According to hybrid DFT (HSE06), palladium diselenide [C2/c, monoclinic] has a theoretical smallest valence-to-conduction band separation at the same k-point of 1.02 eV, a calculated density of 6.90 g/cm^3 and an energy above the convex hull of competing phases of 36 meV atom⁻¹. In the lab, PdSe2 (distorted pyrite-type orthorhombic, Pbca) shows a density of 6.77 g/cm³. According to DFT-PBEsol, ordered Hg0.8Zn0.2Se [R3m, rhombohedral] (carriers: holes, per-atom: 0.1) has a superconducting critical temperature Tc at a hole concentration of 0.1 per atom of 0.0 K, a Tc (anisotropic, 0.1 holes/atom) of 0.0 K, an electron-phonon coupling strength at a hole concentration of 0.1 per atom of 0.22 and an electron-phonon-coupling-weighted log-average phonon energy at a hole concentration of 0.1 per atom of 5.4 meV. According to r²SCAN+rVV10, RbNb6Se8 [P-3, trigonal] has a formation energy of -1.11 eV atom⁻¹. At the DFT (r2SCAN) level, a (0001)-oriented SrTiTeO6 surface [P312, trigonal] shows a specific surface energy of 0.92 J m⁻². At the DFT (r2SCAN) level, BaMg3GeN4 [P-1, triclinic] shows a bulk modulus of 118 GPa. At the DFT (r2SCAN) level, ordered Ga0.5Al0.5Sb [R3m, rhombohedral] shows an electronic dielectric constant of 12.69, a frequency of the lowest-lying optic mode at the zone centre of 50 cm^-1, a highest Γ-point phonon frequency including LO–TO splitting of 329 cm^-1 and a mean polar phonon frequency of 250 cm^-1. At the DFT (r2SCAN) level, LaPd3S4 [Pm-3n] shows a V/N of 19.4 Å³ per atom. At the DFT (r2SCAN) level, SrIr6B4 [P6/mmm, hexagonal] shows an absolute ratio of negative- to positive-Grüneisen mode contributions to thermal expansion at 300 K, calculated with r²SCAN of 0.00 % and a fully quasi-harmonic mean linear thermal expansivity at T = 300 K computed with r2SCAN of 6.6 ppm/°C.